Calculated properties

surface reaction HCHO_ads → HCO_ads + H_ads on Mo(110) with 8.9 × 10¹⁴ cm⁻² of preadsorbed Cl, 1.12 nm² surface supercell by RPBE//rev-vdW-DF2 (remark: the layer rearranges into a higher form than its reference, and a lower one may exist; the reactant is unbound in this method, so this means little) -> activation barrier relative to the adsorbed reactant 0.71 eV
decomposition of Mo(PF3)6* to Mo(PF3)5* + PF3* on t-MoSi2(112) with Si termination and a precoverage of 2.4 H/nm², 1.65 nm² surface supercell by RPBE//rev-vdW-DF2 (remark: the reactant is unbound in this method, so this means little) -> activation barrier relative to the adsorbed reactant 1.49 eV
H2O(ads) → OH(ads) + H(ads) on Ru(0001) at a PF3 precoverage of 2.9 nm⁻², 1.02 nm² surface supercell by optB88-vdW//rev-vdW-DF2 (remark: the same calculation in rev-vdW-DF2 missed its lab check on clean surfaces' barriers) -> activation barrier relative to the adsorbed reactant 0.97 eV, transition-state energy relative to the separately adsorbed products 1.29 eV, coverage-induced shift of the transition-state energy from its clean-surface value, both relative to the gas phase -0.02 eV
Al(CH3)2Cl* → Al(CH3)2* + Cl*, Al/Ni-terminated NiAl(110), 1.2 iPr-amd nm⁻² precoverage, 1.64 nm² cell, iPr-amd: N,N'-diisopropylacetamidinate by rev-vdW-DF2 (remark: this method missed its lab check on clean surfaces' barriers) -> activation barrier relative to the adsorbed reactant 0.39 eV, transition-state energy relative to the gas-phase reactant -0.53 eV
the reaction CH2CCHC* → CH2C* + CHC* on Ir(111) precovered with 3.9 N per nm², 1.03 nm² cell by RPBE//rev-vdW-DF2 -> activation barrier relative to the adsorbed reactant 1.46 eV, transition-state energy relative to the separately adsorbed products 1.06 eV, coverage-induced shift of the transition-state energy from its clean-surface value, both relative to the gas phase 0.85 eV
CH3CC* → CH2CC* + H* on the Al-terminated Ni2Al3(10-11) surface by r2SCAN+rVV10//rev-vdW-DF2 (remark: the same calculation in rev-vdW-DF2 missed its lab check) -> activation barrier relative to the adsorbed reactant 1.24 eV
reaction SiHCl3* → SiHCl2* + Cl* on Si-terminated CoSi2(111) precovered with 2.7 Me-amd per nm², 1.49 nm² cell, Me-amd: N,N'-dimethylacetamidinate by RPBE//rev-vdW-DF2 (remark: the layer has a lower arrangement that the search missed; the barrier may be too low, as DFT didn't follow the whole path; the reactant is unbound in this method, so this means little) -> activation barrier relative to the adsorbed reactant 1.19 eV
the reaction AlHCl2* → AlHCl* + Cl* on Al-terminated D023-ZrAl3(110) by r2SCAN+rVV10//rev-vdW-DF2 (remark: the same calculation in rev-vdW-DF2 missed its lab check) -> activation barrier relative to the adsorbed reactant 0.33 eV, transition-state energy relative to the gas-phase reactant -2.01 eV
bond-breaking step CH3OH* → CH3* + OH* on Rh(211) with a pre-adsorbed (EtCp) layer of 1.7 nm⁻², 1.78 nm² surface supercell by r2SCAN+rVV10//rev-vdW-DF2 (remark: the same calculation in rev-vdW-DF2 missed its lab check on clean surfaces' barriers; a lower path, on which other bonds change too, may exist; the slab's lower magnetic state isn't used) -> activation barrier relative to the adsorbed reactant 1.64 eV, transition-state energy relative to the separately adsorbed products 2.73 eV, transition-state energy relative to the gas-phase reactant 0.73 eV
the reaction SiClCH2CHCH2* → CH2CHCH2* + SiCl* on Ni/Si-terminated NiSi(010) (axes b < a < c) by rev-vdW-DF2 (remark: this method missed its lab check) -> activation barrier relative to the adsorbed reactant 0.98 eV
cleavage of CH3 from Si(CH3)3(OC(CH3)(CHC(CH3)(O))) to form Si(CH3)2(OC(CH3)(CHC(CH3)(O))) on Pt(111) (reactant and both products adsorbed) by optB88-vdW//rev-vdW-DF2 (remark: the same calculation in rev-vdW-DF2 missed its lab check) -> activation barrier relative to the adsorbed reactant 1.22 eV, transition-state energy relative to the gas-phase reactant -0.70 eV
the reaction AlF3* → AlF2* + F* on Al/Ru-terminated RuAl(110) by rev-vdW-DF2 (remark: this method missed its lab check) -> activation barrier relative to the adsorbed reactant 0.59 eV, transition-state energy relative to the gas-phase reactant -1.07 eV
reaction HfCpCl3* → Hf(cyclo[CCHCHCHCH])Cl3* + H* on Hf/N-terminated HfN(100) by optB88-vdW//rev-vdW-DF2 (remark: the same calculation in rev-vdW-DF2 missed its lab check) -> activation barrier relative to the adsorbed reactant 1.00 eV, transition-state energy relative to the gas-phase reactant -2.67 eV
CH4* ⟶ CH3* + H* on a 8.6 nm⁻² CH3-precovered, Al-terminated Al3Ti(110) surface, 1.4 nm² surface supercell by rev-vdW-DF2 (remark: this method missed its lab check on clean surfaces' barriers; the surface itself rearranges; the layer rearranges into a lower form than its reference; an adsorbed state may be short-lived; the layer has a lower arrangement that the search missed; counts from the reactant's rearranged layer; the top may be too high, as its layer is in a higher form than the reactant's; the layer is metastable) -> activation barrier relative to the adsorbed reactant 2.74 eV
the reaction cyclo[C(CH3)CH2CH2CH2CH]* → cyclo[C(CH3)CH2CH2CHCH]* + H* on Si-terminated HfSi(210) (axes b < c < a) by RPBE//rev-vdW-DF2 (remark: the reactant is unbound in this method, so this means little) -> activation barrier relative to the adsorbed reactant 1.05 eV
the reaction Ta(CH3)3Cl2* → Ta(CH3)2Cl2* + CH3* on Si-terminated TaSi2(10-12) precovered with 6.5 CH3 per nm², 1.53 nm² cell by rev-vdW-DF2 (remark: this method missed its lab check on clean surfaces' barriers; the surface itself rearranges; the layer rearranges into a higher form than its reference, and a lower one may exist) -> activation barrier relative to the adsorbed reactant 1.29 eV, transition-state energy relative to the gas-phase reactant 0.83 eV